Computed values

A surface N atom (bonded to 2 Si, and to O of the adsorbate; 0.2 Å below the adsorbate-free surface's top heavy atom) beside reacted O3 (split into O (on Si) and O2 (on N and Si)) on bare (0001) β-Si<sub>3</sub>N<sub>4</sub> (adsorbed at a surface density of 0.67 × 10¹⁴ per cm²) was studied in r2SCAN+rVV10 (remark: the surface is metastable, as it has a lower form; other products may be lower), where its shortest N–Si bond length equals 1.70 Å, its length of the longest nitrogen–silicon bond equals 1.81 Å and its nitrogen–oxygen bond distance to the adsorbate equals 1.39 Å.